Ag2Al2SSe3 (C2), +3.6% uniaxial strain along [100] / PBEsol / calculated band gap 1.19 eV
cubic Li2PtH6 (lithium hexahydridoplatinate(IV)) (Fm-3m) / r²SCAN / volume 8.3 Å³ per atom
rhombohedral MoTa2N3 (R32), +2% uniaxial strain along [0001] / WC / calculated band gap 0.00 eV
rhombohedral AlCdSbSe (R3m), -1.2% biaxial strain in the (0001) plane / r²SCAN / volume 28.6 Å³ per atom